crystal  case  method  remark  result
slab model of the tetragonal Hf0.5Zr0.5O2 (100) surface (P42/nmc, free-standing, 8 cation layers)  indexed on a 3.6 × 3.6 × 5.2 Å cell, Hf and Zr in alternate planes, with 2 × (O replaced by 2 F) on each face per 37 Å² cell  one-shot HSE06 on r2SCAN+rVV10 orbitals and geometries  not checked against measurements  energy of the crystal that it was cut from relative to the bulk monoclinic (P21/c) phase 125.5 meV per cation
polar o-phase (Pca21) HfO2 (111) film with 8 layers of metal ions and vacuum on both sides  polar axis c, with 4 × (O replaced by 2 F) on each face per 45 Å² cell  LDA on r2SCAN+rVV10 geometries  not checked against measurements  energy of the crystal that it was cut from relative to the bulk monoclinic (P21/c) phase 48.6 meV per cation; vacuum level at the polarization's positive face minus that at its negative face -2.11 eV